cubic Y2AuCu [Fm-3m, #225] / SCAN+rVV10 / calculated band gap: 0.00 eV